Computed values

According to r2SCAN, rhombohedral Al1 As2 In4 Sb3 (space group #160) (remark: without LO-TO splitting) has a highest Γ-point phonon frequency of 318 cm^-1.

According to PBEsol, AuInSn2 (space group P4/mmm) (remark: without LO-TO splitting) has a highest Γ-point phonon frequency of 112 cm^-1.

At the PET-OMAD-S (machine-learned potential) level, W3MoSi8 (space group Cmmm) (remark: without LO-TO splitting) shows a highest Γ-point phonon frequency of 423 cm^-1.

At the SevenNet-0+D3(BJ) (machine-learned potential) level, In2GaAlO6 (space group R-3) (remark: without LO-TO splitting) shows a highest Γ-point phonon frequency of 655 cm^-1.

According to PBEsol, orthorhombic Al1 Ga2 N1 P2 (space group #44) (remark: without LO-TO splitting) has a highest Γ-point phonon frequency of 528 cm^-1.

According to PET-MAD-S 1.6+D3(BJ) (machine-learned potential), monoclinic S2 Se1 Te1 Zn4 (space group #8) (remark: without LO-TO splitting) has a highest Γ-point phonon frequency of 314 cm^-1.

According to SevenNet-0 (machine-learned potential), TaPO (space group P21/c) (remark: without LO-TO splitting) has a highest Γ-point phonon frequency of 589 cm^-1.

According to PBEsol, rhombohedral Ga1 In1 S3 (space group #155) (remark: without LO-TO splitting) has a highest Γ-point phonon frequency of 348 cm^-1.

At the PBE level, tetragonal O4 P1 V1 (space group #82) (remark: without LO-TO splitting) shows a highest Γ-point phonon frequency of 987 cm^-1.

According to SevenNet-l3i5+D3(BJ) (machine-learned potential), Sn3ZnO4 (space group Pmm2) (remark: without LO-TO splitting) has a highest Γ-point phonon frequency of 490 cm^-1.

According to EAM (force field), monoclinic Ag1 Al3 Cu2 (space group #10) (remark: doubtful: it relaxed to a cell whose proportions differ from the given one's by over 8%; without LO-TO splitting) has a highest Γ-point phonon frequency of 294 cm^-1.

According to optB86b-vdW, an isolated sheet of rhombohedral carbon (space group #166) (2 monolayers) (remark: without LO-TO splitting) has a highest Γ-point phonon frequency of 1564 cm^-1.